First-principles data

| formula | symmetry | method | remark | net magnetization [μ_B/atom] |
|---|---|---|---|---|
| MgSc4N3F | P3m1, #156 | r²SCAN | the magnetic order is undecided | 0.11 |
| Tb3Co2Ge3 | Cmcm, #63 | r²SCAN | 4f moments left out | 0.00 |
| Li3Ga2Nb4O8 | P-3m1 | r²SCAN | - | 0.00 |
| Ta3VP4 | Pmm2, #25 | r²SCAN | - | 0.00 |
| Bi2TeO6 | P42/mnm, #136 | r²SCAN | - | 0.00 |
| Ba4Cu3Te3 | P-3m1, #164 | r²SCAN | - | 0.00 |
| Cs2SiAs2 | Ibam | r2SCAN+rVV10 | - | 0.00 |
| Cu2HgGeTe2Se2 | C2, #5 | r2SCAN+rVV10 | - | 0.00 |